According to RPBE, AlGa5Ta2 (100) (P21) (remark: on (100), next to Ta) has a RPBE activation energy for CH4 dissociation from the gas phase of 1.00 eV and an E_TS for CH4 dissociation in RPBE of 1.00 eV.
At the band alignment in G0W0 (on r²SCAN's bands) level, GeSbO7As (-112) (P-1) shows a G₀W₀ ionisation potential (IP) of 10.68 eV and a one-shot GW electron affinity at the most stable facet of 5.27 eV.